Relaxed structures from a DFT study of CH3CHCH2N(CH3)CH3 adsorbed on Al/Cu-terminated θ-CuAl2(101)

They can include metastable forms and reference structures, such as a clean host or a free molecule. Learned potentials proposed many of the starting structures, and made any amorphous part.

A slab (Al48C5Cu24H12N), relaxed in rev-vdW-DF2 with the first 30 atoms held:
90
Lattice="12.0884 0 0 -3.0221 11.6434 0 0 0 22.5" pbc="T T F"
Al 3.979 2.763 6
Al 10.023 2.763 6
Al 0.957 6.644 6
Al 7.001 6.644 6
Al -2.065 10.525 6
Al 3.979 10.525 6
Cu 0 1.254 6.348
Cu 6.044 1.254 6.348
Cu 3.022 5.135 6.348
Cu 9.066 5.135 6.348
Cu 0 9.016 6.348
Cu 6.044 9.016 6.348
Al 0.957 3.626 6.696
Al 7.001 3.626 6.696
Al 3.979 7.507 6.696
Al 10.023 7.507 6.696
Al 0.957 11.388 6.696
Al 7.001 11.388 6.696
Al 2.065 1.235 7.896
Al 8.11 1.235 7.896
Al -0.957 5.116 7.896
Al 5.088 5.116 7.896
Al 2.065 8.997 7.896
Al 8.11 8.997 7.896
Cu 3.022 3.607 8.244
Cu 9.066 3.607 8.244
Cu 0 7.488 8.244
Cu 6.044 7.488 8.244
Cu 3.022 11.369 8.244
Cu 9.066 11.369 8.244
Al 5.076 2.084 8.588
Al 11.115 2.078 8.583
Al 2.022 5.943 8.568
Al 8.083 5.968 8.588
Al 5.042 9.834 8.603
Al -0.954 9.853 8.627
Al 0.957 3.565 9.75
Al 7.01 3.576 9.739
Al 3.987 7.419 9.667
Al 6.994 11.325 9.715
Al 10.017 7.446 9.754
Al 0.996 11.357 9.764
Cu 9.047 2.038 10.124
Cu 2.998 2.051 10.118
Cu -0.04 5.913 10.144
Cu 6.03 5.931 10.142
Cu 9.019 9.793 10.131
Cu 3.031 9.808 10.242
Al 0.944 0.519 10.47
Al 4.011 4.344 10.475
Al 10.007 4.372 10.504
Al 0.929 8.241 10.51
Al 7.023 0.439 10.565
Al 6.84 8.328 10.605
Al 5.036 1.978 11.636
Al 11.084 1.998 11.645
Al 2.002 5.773 11.611
Al 8.047 5.893 11.627
Al -1.038 9.798 11.64
Cu 3.032 8.026 11.875
Cu 9.107 0.445 11.998
Cu 2.997 0.451 11.975
Cu -0.013 4.294 12.036
Cu 6.067 4.283 12.02
Cu 9.052 8.198 12.02
Al 4.915 9.805 12.157
Al 1.668 2.535 12.339
Al 7.741 2.55 12.292
Al 4.676 6.321 12.302
Al -1.403 6.389 12.334
Al 1.645 10.306 12.331
Al 7.755 10.359 12.277
N 4.54 9.843 14.347
C 1.967 10.021 14.325
H 6.981 0.247 14.416
H 3.187 8.235 14.4
H 0.651 8.27 14.517
H 5.506 7.967 14.588
H 6.587 9.388 14.695
H -0.187 9.824 14.705
H 1.976 11.045 14.741
H 5.688 11.588 14.698
C 3.217 9.276 14.769
C 0.751 9.291 14.921
C 4.675 11.214 14.896
C 5.595 8.998 14.961
H 3.242 9.222 15.88
H 0.837 9.205 16.02
H 4.493 11.196 15.987
H 5.485 8.998 16.06

A slab (Al48C5Cu24H12N), relaxed in rev-vdW-DF2 with the first 30 atoms held:
90
Lattice="12.0884 0 0 -3.0221 11.6434 0 0 0 22.5" pbc="T T F"
Al 3.979 2.763 6
Al 10.023 2.763 6
Al 0.957 6.644 6
Al 7.001 6.644 6
Al -2.065 10.525 6
Al 3.979 10.525 6
Cu 0 1.254 6.348
Cu 6.044 1.254 6.348
Cu 3.022 5.135 6.348
Cu 9.066 5.135 6.348
Cu 0 9.016 6.348
Cu 6.044 9.016 6.348
Al 0.957 3.626 6.696
Al 7.001 3.626 6.696
Al 3.979 7.507 6.696
Al 10.023 7.507 6.696
Al 0.957 11.388 6.696
Al 7.001 11.388 6.696
Al 2.065 1.235 7.896
Al 8.11 1.235 7.896
Al -0.957 5.116 7.896
Al 5.088 5.116 7.896
Al 2.065 8.997 7.896
Al 8.11 8.997 7.896
Cu 3.022 3.607 8.244
Cu 9.066 3.607 8.244
Cu 0 7.488 8.244
Cu 6.044 7.488 8.244
Cu 3.022 11.369 8.244
Cu 9.066 11.369 8.244
Al 5.112 2.112 8.62
Al 11.097 2.074 8.587
Al 2.023 5.946 8.568
Al 8.083 5.961 8.574
Al -0.979 9.845 8.59
Al 5.053 9.839 8.569
Al 3.937 7.469 9.665
Al 7.03 11.294 9.693
Al 0.963 3.561 9.75
Al 7.025 3.617 9.846
Al 10.037 7.448 9.752
Al 0.966 11.333 9.755
Cu 3 2.046 10.137
Cu -0.014 5.917 10.14
Cu 2.989 9.798 10.139
Cu 9.057 9.793 10.139
Cu 9.037 2.034 10.182
Cu 6.019 5.928 10.162
Al 7.028 0.422 10.491
Al 0.982 0.473 10.494
Al 10.055 4.342 10.509
Al 3.994 4.385 10.519
Al 0.923 8.269 10.501
Al 7.008 8.266 10.485
Al 8.134 5.924 11.508
Al 5.04 2 11.562
Al 11.11 1.965 11.584
Al 2.012 5.888 11.637
Al 5.014 9.671 11.67
Al -1.021 9.77 11.671
Cu 9.133 0.289 11.91
Cu 3.042 0.435 12.031
Cu 0.03 4.295 12.032
Cu 2.946 8.218 12.032
Cu 9.112 8.178 12.035
Cu 6.063 4.413 12.177
Al 4.656 6.571 12.152
Al 7.655 2.41 12.263
Al 1.644 2.49 12.337
Al -1.325 6.399 12.333
Al 1.637 10.292 12.348
Al 7.72 10.201 12.36
C 7.864 2.481 14.284
H 10.043 2.703 14.443
N 6.258 4.477 14.365
H 5.119 2.686 14.524
H 8.345 4.572 14.48
H 7.005 6.462 14.481
H 9.479 1.023 14.555
H 4.177 4.193 14.615
H 7.109 1.764 14.659
H 5.238 6.307 14.725
C 9.234 2.06 14.829
C 7.55 3.876 14.799
C 5.118 3.711 14.916
C 6.215 5.844 14.931
H 9.26 2.128 15.933
H 7.553 3.874 15.913
H 5.175 3.678 16.021
H 6.361 5.809 16.027

A slab (Al48C5Cu24H12N), relaxed in rev-vdW-DF2 with the first 30 atoms held:
90
Lattice="12.0884 0 0 -3.0221 11.6434 0 0 0 22.5" pbc="T T F"
Al 3.979 2.763 6
Al 10.023 2.763 6
Al 0.957 6.644 6
Al 7.001 6.644 6
Al -2.065 10.525 6
Al 3.979 10.525 6
Cu 0 1.254 6.348
Cu 6.044 1.254 6.348
Cu 3.022 5.135 6.348
Cu 9.066 5.135 6.348
Cu 0 9.016 6.348
Cu 6.044 9.016 6.348
Al 0.957 3.626 6.696
Al 7.001 3.626 6.696
Al 3.979 7.507 6.696
Al 10.023 7.507 6.696
Al 0.957 11.388 6.696
Al 7.001 11.388 6.696
Al 2.065 1.235 7.896
Al 8.11 1.235 7.896
Al -0.957 5.116 7.896
Al 5.088 5.116 7.896
Al 2.065 8.997 7.896
Al 8.11 8.997 7.896
Cu 3.022 3.607 8.244
Cu 9.066 3.607 8.244
Cu 0 7.488 8.244
Cu 6.044 7.488 8.244
Cu 3.022 11.369 8.244
Cu 9.066 11.369 8.244
Al 5.054 2.075 8.594
Al 11.15 2.11 8.617
Al 8.071 5.947 8.576
Al 2.04 5.96 8.578
Al -0.991 9.84 8.569
Al 5.063 9.846 8.591
Al 3.993 7.45 9.749
Al 9.981 7.468 9.67
Al 0.984 11.295 9.692
Al 0.971 3.615 9.838
Al 7.006 3.563 9.754
Al 7.009 11.334 9.756
Cu 9.038 2.045 10.133
Cu 6.031 5.92 10.143
Cu 3.011 9.795 10.139
Cu 9.035 9.8 10.142
Cu 2.994 2.037 10.18
Cu -0.026 5.922 10.16
Al 0.99 0.424 10.492
Al 7.011 0.482 10.497
Al 4.011 4.347 10.508
Al 10.027 4.4 10.52
Al 0.969 8.264 10.481
Al 6.969 8.273 10.501
Al 2.079 5.916 11.519
Al 5.055 1.976 11.618
Al 11.078 1.99 11.553
Al 8.074 5.906 11.638
Al -1.02 9.683 11.66
Al 5.022 9.771 11.668
Cu 3.104 0.302 11.914
Cu 9.079 0.435 12.03
Cu 6.078 4.305 12.036
Cu 3.065 8.176 12.03
Cu 8.995 8.224 12.035
Al 1.62 2.437 12.246
Cu -0.04 4.389 12.17
Al -1.295 6.665 12.168
Al 7.687 2.493 12.336
Al 4.717 6.406 12.331
Al 1.686 10.208 12.358
Al 7.677 10.295 12.351
C 1.742 2.493 14.269
H 9.988 3.75 14.396
N -0.055 4.306 14.351
H 2.544 3.218 14.503
H 3.073 0.779 14.592
H -0.376 2.248 14.581
H 1.835 5.261 14.559
H 10.292 5.499 14.597
H 0.431 6.354 14.591
H 1.349 0.376 14.696
C 0.415 2.977 14.831
C 2.096 1.153 14.93
C 10.654 4.494 14.856
C 0.803 5.372 14.915
H 0.462 3.026 15.943
H 2.139 1.251 16.03
H 10.629 4.378 15.956
H 0.793 5.328 16.021

A slab (Al48C5Cu24H12N), relaxed in rev-vdW-DF2 with the first 30 atoms held:
90
Lattice="12.0884 0 0 -3.0221 11.6434 0 0 0 22.5" pbc="T T F"
Al 3.979 2.763 6
Al 10.023 2.763 6
Al 0.957 6.644 6
Al 7.001 6.644 6
Al -2.065 10.525 6
Al 3.979 10.525 6
Cu 0 1.254 6.348
Cu 6.044 1.254 6.348
Cu 3.022 5.135 6.348
Cu 9.066 5.135 6.348
Cu 0 9.016 6.348
Cu 6.044 9.016 6.348
Al 0.957 3.626 6.696
Al 7.001 3.626 6.696
Al 3.979 7.507 6.696
Al 10.023 7.507 6.696
Al 0.957 11.388 6.696
Al 7.001 11.388 6.696
Al 2.065 1.235 7.896
Al 8.11 1.235 7.896
Al -0.957 5.116 7.896
Al 5.088 5.116 7.896
Al 2.065 8.997 7.896
Al 8.11 8.997 7.896
Cu 3.022 3.607 8.244
Cu 9.066 3.607 8.244
Cu 0 7.488 8.244
Cu 6.044 7.488 8.244
Cu 3.022 11.369 8.244
Cu 9.066 11.369 8.244
Al 5.066 2.088 8.57
Al 11.097 2.071 8.574
Al 2.033 5.96 8.569
Al 8.093 5.966 8.59
Al 5.059 9.842 8.584
Al -0.945 9.86 8.605
Al 0.935 3.585 9.687
Al 4.005 7.417 9.703
Al 7.016 3.564 9.754
Al 10.041 7.449 9.764
Al 7.009 11.325 9.753
Al 0.954 11.39 9.799
Cu 9.059 2.036 10.143
Cu -0.025 5.91 10.145
Cu 6.038 5.91 10.138
Cu 9.046 9.807 10.139
Cu 2.996 2.046 10.158
Cu 2.99 9.81 10.177
Al 0.991 0.494 10.508
Al 7.033 0.477 10.5
Al 3.982 4.375 10.497
Al 10.013 4.371 10.505
Al 0.973 8.19 10.499
Al 7.037 8.229 10.495
Al 5.096 2.029 11.527
Al 11.079 1.986 11.649
Al 5.074 9.729 11.567
Al -0.999 9.776 11.562
Al 1.999 5.809 11.671
Al 8.054 5.878 11.666
Cu 3.07 8.091 11.917
Cu 9.089 0.408 12.035
Cu -0.036 4.313 12.04
Cu 6.082 4.296 12.033
Cu 9.101 8.193 12.037
Cu 3.091 0.535 12.201
Al 1.625 2.598 12.197
Al 1.605 10.224 12.246
Al 7.731 2.51 12.337
Al 4.687 6.342 12.339
Al -1.389 6.376 12.348
Al 7.7 10.257 12.342
C 3.346 0.708 14.238
N 1.812 10.268 14.307
H 5.495 0.612 14.416
H 4.117 2.771 14.356
H 3.925 10.475 14.38
H 3.329 8.792 14.494
H -0.222 9.672 14.537
H 2.459 0.179 14.628
H 0.967 8.34 14.56
C 4.61 0.038 14.745
H 2.378 2.63 14.689
C 3.35 2.127 14.82
C 3.143 9.83 14.804
C 0.774 9.372 14.886
H 4.626 0.027 15.858
H 3.553 2.114 15.911
H 3.167 9.9 15.905
H 0.812 9.428 15.987

A slab (Al48C5Cu24H12N), relaxed in rev-vdW-DF2 with the first 30 atoms held:
90
Lattice="12.0884 0 0 -3.0221 11.6434 0 0 0 22.5" pbc="T T F"
Al 3.979 2.763 6
Al 10.023 2.763 6
Al 0.957 6.644 6
Al 7.001 6.644 6
Al -2.065 10.525 6
Al 3.979 10.525 6
Cu 0 1.254 6.348
Cu 6.044 1.254 6.348
Cu 3.022 5.135 6.348
Cu 9.066 5.135 6.348
Cu 0 9.016 6.348
Cu 6.044 9.016 6.348
Al 0.957 3.626 6.696
Al 7.001 3.626 6.696
Al 3.979 7.507 6.696
Al 10.023 7.507 6.696
Al 0.957 11.388 6.696
Al 7.001 11.388 6.696
Al 2.065 1.235 7.896
Al 8.11 1.235 7.896
Al -0.957 5.116 7.896
Al 5.088 5.116 7.896
Al 2.065 8.997 7.896
Al 8.11 8.997 7.896
Cu 3.022 3.607 8.244
Cu 9.066 3.607 8.244
Cu 0 7.488 8.244
Cu 6.044 7.488 8.244
Cu 3.022 11.369 8.244
Cu 9.066 11.369 8.244
Al 5.081 2.093 8.583
Al 11.113 2.081 8.582
Al 2.029 5.952 8.573
Al 8.085 5.967 8.587
Al -0.975 9.839 8.613
Al 5.053 9.84 8.593
Al 0.959 3.567 9.748
Al 7.016 3.571 9.749
Al 3.992 7.434 9.692
Al 6.994 11.333 9.727
Al 0.974 11.353 9.718
Al 10.015 7.447 9.754
Cu 3.001 2.048 10.122
Cu 9.052 2.043 10.133
Cu -0.039 5.914 10.144
Cu 6.034 5.932 10.143
Cu 9.014 9.797 10.134
Cu 3.046 9.81 10.243
Al 0.955 0.512 10.479
Al 4.006 4.351 10.483
Al 10.01 4.37 10.509
Al 0.907 8.258 10.507
Al 7.054 0.428 10.559
Al 6.804 8.354 10.633
Al 5.047 1.967 11.614
Al 11.093 1.994 11.649
Al 1.992 5.773 11.632
Al 8.05 5.901 11.624
Al -1.02 9.809 11.646
Cu 2.964 8.037 11.89
Cu 3.029 0.443 11.981
Cu 9.116 0.46 12.022
Cu -0.011 4.291 12.038
Cu 6.064 4.287 12.021
Cu 9.059 8.21 12.021
Al 4.898 9.81 12.226
Al 1.679 2.53 12.338
Al 7.719 2.523 12.323
Al -1.398 6.395 12.333
Al 4.667 6.353 12.304
Al 1.703 10.36 12.32
Al 7.776 10.387 12.294
C 4.57 9.821 14.27
N 2.032 10.235 14.394
H 6.06 0.469 14.495
H 2.987 8.362 14.463
H 0.679 8.605 14.568
H 4.773 10.867 14.565
H 4.291 0.542 14.714
H 5.502 7.874 14.679
H 6.646 9.229 14.683
H -0.067 10.227 14.723
C 3.21 9.393 14.796
C 2.174 11.608 14.947
C 5.619 8.938 14.957
C 0.81 9.617 14.978
H 3.209 9.38 15.909
H 2.312 11.55 16.041
H 5.542 8.997 16.059
H 0.913 9.558 16.075
